compound  symmetry  case  method  result
LuPrO3  Pnma, no. 62  -  r2SCAN  bulk modulus K 158 GPa
In2Ag3Ba2  Cmcm, no. 63  -  r2SCAN  r2SCAN resistivity of a square wire of width 8 nm at room temperature 62.2 μΩ-cm
Mn3Si2Se6  P-31c, no. 163  -  r2SCAN  phonon mean free path at which the normalized cumulative κ_L reaches 0.5 (BTE with r2SCAN, T = 300 K) 21.1 nm; proportion of heat-carrying phonon scattering due to four-phonon interactions in an r2SCAN BTE calculation at room temperature 7.4 %
aluminum arsenite  Pnma, no. 62  -  HSE06  calculated band gap 4.82 eV
VNb2C3  C2/m, no. 12  (101) face  r2SCAN  surface energy γ 1.51 J/m^2
Sn3Ca  Pm-3m, no. 221  -  r2SCAN  bulk modulus K 50 GPa
Ti4CN3  R-3m, no. 166  -  r²SCAN, with independent particles  film extinction coefficient at 248 nm 1.71; n_film(248 nm) 2.60
ZnHgMg2S4  I-42m, no. 121  -  r²SCAN+rVV10  enthalpy of formation -1.11 eV/atom